Calculated properties

| Formula | Symmetry | System | Method | Remark | Result | experiment |
|---|---|---|---|---|---|---|
| TiTa | No. 65 | - | DFT-r2SCAN | - | average volume per atom 17.6 Å3/atom | - |
| Cd4Zn4S3Se5 | No. 156 | - | rev-vdW-DF2 | - | formation energy from the elements -0.67 eV/atom | - |
| CaNiF6 | No. 148 | Cl(F) center, 1 of 24 replaced | DFT-r2SCAN | - | energy of substitution 1.95 eV | - |
| HgZnTe2 | No. 156 | - | B1WC | - | computed band gap 0.95 eV | - |
| Mg5YAg6 | No. 10 | In(Mg) center (site 1 of 3), In doping level: 10% | DFT-r2SCAN | - | density of states N(E) averaged over approximately EF ± 0.4 eV 0.317 states/eV per atom | - |
| Pt4Cu5Al | No. 2 | (001) surface plane, 11.5 Å thick | DFT-HSE06 | - | work function φ 5.00 eV | - |
| KNiRhCl6 | P312 | - | PBEsol+DMFT | - | largest lasting magnetic moment of any d shell in the paramagnetic regime 1.861 μ_B; highest instantaneous on-site magnetic moment of the d electrons 1.900 μ_B | - |
| ZnCd4S2Te3 | No. 8 | - | Stillinger-Weber (force field) | - | Debye temperature from elastic constants 230.0 K | - |
| IrP2 | P21/c | - | v2-sregTM | - | photon energy at which the absorption coefficient reaches 10 μm⁻¹ 1.928 eV; 589 nm reflectivity 43.42 %; n(589 nm) 4.755; Im(ñ) at 589 nm 0.705; n(193 nm) 2.165; Im(ñ) at 193 nm 2.559 | - |
| In2Al3P5 | No. 5 | - | DFT-HSE06 | - | computed band gap 2.35 eV | - |
| SnPtO4 | No. 12 | two-dimensional crystal, layer count 1 | r²SCAN+D3(BJ) | - | formation energy from the elements -1.06 eV/atom | - |
| gamma-molybdenum monocarbide | - | - | DFT-r2SCAN | - | elastic stiffness coefficient c33 899.7 GPa; elastic stiffness coefficient c44 264.5 GPa; ν_VRH 0.213; polycrystalline longitudinal sound velocity 9.038 km s⁻¹; aggregate shear-wave velocity VS 5.456 km s⁻¹; Debye temperature from elastic constants 824.4 K | MoC (hexagonal): Poisson's ratio = 0.204; MoC (phase not stated): Debye temperature = 620 K |
| Ga2Al2AsSb3 | No. 156 | V(Sb)^{×} center (next to 1 Al and 3 Ga), vs. pure elements, 32 atoms/cell | optPBE-vdW | doubtful: it includes the strain energy of another functional's geometry | formation enthalpy 2.31 eV | - |
| MgNi2AsO6 | No. 146 | Cu(i)^{×} center, supercell size: 40 atoms | DFT-HSE06 | doubtful | total magnetization of the cell 13 μ_B; max. atomic spin moment ms 1.669 μ_B | - |
| Ni6SnSe2 | No. 107 | - | SevenNet-0 (machine-learned potential) | - | average volume per atom 14.2 Å3/atom | - |
| AgCoF4 | No. 65 | Zn(Co) center, 1 of 4 replaced | DFT-HSE06 | not the ground state; doubtful | computed largest spacing between adjacent energy levels near the Fermi level 1.071 eV | - |
| BaIr2Ga9 | P6/mmm | neutral Ba-on-Ir antisite, 24-atom cell, from the pure elements | DFT-PBEsol | - | formation enthalpy 8.95 eV | - |
| BaSr2Ag6 | No. 191 | V(Sr)^{×} center, supercell size: 27 atoms | DFT-r2SCAN | - | density of states N(E) averaged over approximately EF ± 0.4 eV 0.355 states/eV per atom | - |
| Sc2SbSe | No. 62 | Sn(Sb) center, 1 of 8 replaced | DFT-HSE06 | - | energy of substitution 0.82 eV | - |
| W2SeTe3 | No. 26 | two-dimensional crystal, layer count 1 | DFT-HSE06 | doubtful | valence band maximum below the vacuum level 4.93 eV | - |
| Zr4TiC5 | No. 166 | Ti(Zr)^{×} center (site 1 of 2), supercell size: 30 atoms | DFT-PBEsol | - | density of states N(E) averaged over approximately EF ± 0.4 eV 0.171 states/eV per atom | - |
| AgCu2Al | No. 59 | - | DFT-HSE06 | - | computed band gap 0.00 eV | - |
| Ca3Mg4 | No. 139 | - | DFT-PBEsol | - | average volume per atom 29.4 Å3/atom | - |
| Li2TeI6 | - | V(Li)^{×} center in a sheet, vs. pure elements, 63 atoms/cell | DFT-r2SCAN | doubtful: it includes the strain energy of another functional's geometry | formation enthalpy 3.73 eV | - |
| CoNi2Sn4 | No. 12 | (110) surface plane, 7.6 Å thick | r²SCAN+rVV10 | doubtful: it includes the strain energy of another functional's geometry | surface energy 1.46 J/m² | - |
| AuCu2InS4 | No. 121 | V(Cu)^{×} center, vs. pure elements, 32 atoms/cell | AM05 | - | formation enthalpy 1.37 eV | - |
| Ga3Al2P5 | No. 44 | (100) surface plane, 3.9 Å thick | DFT-HSE06 | - | average distance from each atom to its closest neighbor 2.284 Å; film thickness t from the outermost nuclear positions 2.300 Å; minimum distance between any two atoms 2.282 Å | - |
| Sr2YCu3O6 | - | (101) slab, thickness: approx. 11 Å, indexing: ordered cell, substitution: Au for outermost Cu | DFT-PBEsol | - | magnetic moment per atom 0.00 μ_B/atom | - |
| Mg3PtAu2 | P4/mmm | (110) surface, 4.5 Å film | HSE12s | doubtful | work function φ 3.77 eV | - |
| Zr3Pt2AuAl3 | No. 189 | - | DFT-PBEsol | - | average volume per atom 17.7 Å3/atom | - |
| VSn2Pt2Se10 | No. 164 | - | rVV10 | - | density of states N(E) averaged over approximately EF ± 0.4 eV 0.361 states/eV per atom; spin polarization near the Fermi level 47.61 %; max. atomic spin moment ms 1.521 μ_B | - |
| 2H delafossite YCuO2 | - | Si(Cu) center, 1 of 8 replaced | SOGGA | doubtful | computed largest spacing between adjacent energy levels near the Fermi level 0.625 eV | undoped YCuO2 (phase not stated): optical gap = 3.5 eV |